HSE run on SrPd4Ag (F-43m, No. 216) finished: average volume per atom = 18.6 Å³/atom
PET-MAD-S 1.6 (machine-learned potential) run on Mg2Cd5STe6 (R3m, No. 160), +2.4% biaxial strain in the (0001) plane finished: average volume per atom = 34.1 Å³/atom
GGA-PBEsol run on Ge4RuP4 (P1), +1.5% biaxial strain in the (001) plane finished: average volume per atom = 18.2 Å³/atom
r²SCAN run on vanadium aluminium carbide MAX phase, +1.5% uniaxial strain along [1-100] finished: average volume per atom = 11.9 Å³/atom